Computed values

- AgSi2P3 (space group #8): r²SCAN+D4 cell volume per atom 19.2 A^3/atom